Calculated properties

AgZr2Al (P4/mmm, no. 123) by PET-OMAD-S (machine-learned potential) (remark: without LO-TO splitting) → highest Γ-point phonon frequency 321 cm^-1
LiSr2BiO (P4/mmm) by SCAN → formation energy from the elements -1.71 eV atom⁻¹